Calculated properties

Compound; Symmetry; Case; Method; Remark; Result
Ga₂CoIr₂HfTi₂; P4̄m2, No. 115; -; DFT-HSE06; doubtful: it relaxed to a cell whose proportions differ from the given one's by over 8%; N(E) within ~0.4 eV of E_F 0.412 states/eV per atom
TaTi7N4; C2/m; far pair; DFT-HSE06; -; N(E) within ~0.4 eV of E_F 0.350 states/eV per atom
IrMnCaO₄; P2/m, No. 10; -; AM05; -; "N(E) within ~0.4 eV of E_F 0.290 states/eV per atom; electron spin polarization in an energy window around E_F 81.22 %; largest on-site spin moment 3.607 Bohr magnetons"
nine-layer rhombohedral barium ruthenate; -; point defect Na_Ba (site 2 of 2), site fraction 1/6; DFT-HSE06; doubtful: the cell isn't fully relaxed; N(E) within ~0.4 eV of E_F 0.337 states/eV per atom
InZn₃Ag₃; P6₃/m, No. 176; -; DFT-HSE06; -; N(E) within ~0.4 eV of E_F 0.213 states/eV per atom
PtBa₂LiO₆; Fm3̄m, No. 225; neutral point defect V_Ba, 40-atom host supercell; optB88-vdW; -; N(E) within ~0.4 eV of E_F 0.786 states/eV per atom
BaSn2Ge2; I4/mmm; Cs substituting for Ba, 1 in 5; DFT-PBEsol; -; N(E) within ~0.4 eV of E_F 0.385 states/eV per atom
Heusler InNi₂Sc; -; point defect Hf_Sc, site fraction 1/8; r²SCAN+SOC; -; N(E) within ~0.4 eV of E_F 0.645 states/eV per atom
SnSi₆C₂Ge₅; P1, No. 1; point defect As_Ge (site 1 of 5), site fraction 1/10; GFN1-xTB (tight binding); -; N(E) within ~0.4 eV of E_F 0.137 states/eV per atom
GaRh₂Hf; I4/mmm, No. 139; point defect Pt_Rh, site fraction 1/16; DFT (LDA); -; N(E) within ~0.4 eV of E_F 0.317 states/eV per atom
PdTa₃; Pm3̄n, No. 223; neutral point defect Pd_Ta, 32-atom host supercell; DFT-HSE06; -; N(E) within ~0.4 eV of E_F 0.657 states/eV per atom
In₄Ag₂Au₃; P3m1, No. 156; neutral point defect Ag_Au (next to 1 Ag and 7 In), 36-atom host supercell; HSEsol; -; N(E) within ~0.4 eV of E_F 0.304 states/eV per atom
WMo3; P2/m; -; DFT-PBEsol; -; N(E) within ~0.4 eV of E_F 0.625 states/eV per atom
Hf₄S₄SeTe₃; P3m1, No. 156; point defect Br_S (site 2 of 4), site fraction 1/12; HSE06+D3(BJ); -; N(E) within ~0.4 eV of E_F 0.241 states/eV per atom
Hf₅ScN₅; P1̄, No. 2; point defect O_N (site 2 of 3), site fraction 1/15; DFT-PBEsol; -; N(E) within ~0.4 eV of E_F 0.330 states/eV per atom
NiAs-type AlAs; P63/mmc; Sn substituting for Al, 1 in 18; DFT-r2SCAN; -; N(E) within ~0.4 eV of E_F 0.150 states/eV per atom
Al₃Cu₃Ti₂; Pmmm, No. 47; neutral point defect V_Al (site 2 of 3), 32-atom host supercell; HSEsol; -; N(E) within ~0.4 eV of E_F 0.538 states/eV per atom
CaBa₅Si₁₂; R3m, No. 160; middle impurity pair; DFT-PBEsol; -; N(E) within ~0.4 eV of E_F 0.528 states/eV per atom
PdTcO₄; P2₁/c, No. 14; -; DFT-r2SCAN; -; N(E) within ~0.4 eV of E_F 0.494 states/eV per atom
Ga₅AlCu₂La₂; Amm2, No. 38; -; DFT-r2SCAN; -; "N(E) within ~0.4 eV of E_F 0.319 states/eV per atom; Hill-averaged shear modulus G_H 51.58 GPa; Young's modulus (Voigt–Reuss–Hill average) 128.8 GPa; formation energy referenced to the I4mm phases of LaCuGa₃ and LaCuAl₃ 14.49 meV atom⁻¹; Hill-averaged Poisson ratio 0.248; polycrystalline longitudinal elastic wave velocity v_l 4.772 km/s"
Ni₂Co₂RuSi₁₀; I4/mmm, No. 139; -; SG4; -; N(E) within ~0.4 eV of E_F 0.303 states/eV per atom
LaZnAl2Si; I4mm; Hf substituting for La, 1 in 9; optB88-vdW; -; N(E) within ~0.4 eV of E_F 0.470 states/eV per atom
TiZrSe₄; P2/m, No. 10; point defect Ru_Ti, site fraction 1/4; DFT-HSE06; -; "N(E) within ~0.4 eV of E_F 0.219 states/eV per atom; electron spin polarization in an energy window around E_F -8.42 %; net magnetic moment of the simulation cell (spin only) 1.086 Bohr magnetons; largest on-site spin moment 0.890 Bohr magnetons"
MgCoNi2C; P4/mmm; neutral Co-on-Mg antisite, 30-atom cell; BEEF-vdW; -; "N(E) within ~0.4 eV of E_F 0.752 states/eV per atom; electron spin polarization in an energy window around E_F -18.28 %; net magnetic moment of the simulation cell (spin only) 4.394 Bohr magnetons; largest on-site spin moment 2.076 Bohr magnetons"